{"compound": "manganese substituted on an Mo site at the coincidence interface of tetragonal MoSi2(110) with titanium(0001)", "system": "one solute atom per 0.71 nm², matched at 4:9 surface cells, rotated by 0.1°, Ti strained by 2.8% and 2.5%", "method": "RPBE", "remark": "not checked against measurements; an idealized interface, with no sites tried inside the Ti", "ΔE_seg for the lowest-energy segregation site, bulk MoSi2 substitutional reference (negative = attractive) [eV]": -0.81}
{"compound": "S on Si at the coincident-site interface of tetragonal MoSi2 (110) and β Si3N4 (0001)", "system": "substituting for Si 3.4 Å from the interface plane, one solute atom per 0.53 nm², matched at 3:1 surface cells, rotated by 29.9°, Si3N4 strained by 3.1% and 2.8%", "method": "DFT (r2SCAN)", "remark": "not checked against measurements; an idealized interface, with no sites tried inside the Si3N4", "solute segregation energy, referenced to a substitutional site in bulk MoSi2 (negative values favour segregation) [eV]": -1.46}
{"compound": "arsenic substituted for silicon at the (114)[1-10] symmetrical tilt grain boundary in C11b-structured MoSi2", "system": "one solute atom per 0.81 nm²", "method": "RPBE", "remark": "not checked against measurements", "ΔE_seg for the lowest-energy segregation site, bulk MoSi2 substitutional reference (negative = attractive) [eV]": -0.47}
{"compound": "B in place of Si at the coincidence heterointerface of tetragonal MoSi2(110) and TiN(001)", "system": "one solute atom per 1.06 nm², matched at 6:12 surface cells, rotated by 1.7°, TiN strained by 2.7% and -3.8%", "method": "RPBE", "remark": "not checked against measurements; an idealized interface, with no sites tried inside the TiN", "ΔE_seg for the lowest-energy segregation site, bulk MoSi2 substitutional reference (negative = attractive) [eV]": -0.83}
{"compound": "Mn-on-Mo substitution at the tetragonal-MoSi2(110)/3C-SiC(111) coincidence interface, Si-terminated on the SiC side", "system": "one solute atom per 0.71 nm², matched at 4:9 surface cells, rotated by 0.1°, SiC strained by -2% and -2.3%", "method": "RPBE", "remark": "not checked against measurements; an idealized interface, with no sites tried inside the SiC", "ΔE_seg for the lowest-energy segregation site, bulk MoSi2 substitutional reference (negative = attractive) [eV]": -1.17}
{"compound": "Sb substituted for Si at the coincidence interface of tetragonal MoSi2(110) and the O-terminated α-quartz SiO2(0001) surface", "system": "one solute atom per 1.59 nm², matched at 9:7 surface cells, rotated by 19°, SiO2 strained by 4.4% and 4%", "method": "DFT-PBEsol", "remark": "not checked against measurements; an idealized interface, with no sites tried inside the SiO2; the partner has distorted", "ΔE_seg for the lowest-energy segregation site, bulk MoSi2 substitutional reference (negative = attractive) [eV]": -1.73}
{"compound": "Al substituting for Mo at the coincidence interface of tetragonal MoSi2(110) with Ta-terminated WC-type TaN(0001)", "system": "one solute atom per 0.71 nm², matched at 4:9 surface cells, rotated by 0.1°, TaN strained by 2.8% and 2.5%", "method": "DFT (r2SCAN)", "remark": "not checked against measurements; an idealized interface, with no sites tried inside the TaN", "ΔE_seg for the lowest-energy segregation site, bulk MoSi2 substitutional reference (negative = attractive) [eV]": -2.04}